monoclinic hafnium oxide in P2_1/c, monoclinic, defect pair of a missing O atom and substitutional La on the Hf site (VO–LaHf), O site surrounded by 3 Hf atoms averaging 2.08 Å away, m_tot(q = +2) = 1 μB, m_tot(q = +1) = 0 μB | HISS (remark: such values missed their lab check) | effective mode energy in charge state +2, one-dimensional +2/+1 configuration coordinate: 26 meV | Franck–Condon energy EFC in final charge state +1, from the ground-state geometry of initial charge state +2: 1.57 eV | Huang–Rhys factor in charge state +1, starting from the geometry of charge state +2: 46 | effective mode energy in charge state +1, one-dimensional +2/+1 configuration coordinate: 30 meV | spectral width of the emission at T = 0 K (e⁻ capture, initial q = +2): 0.57 eV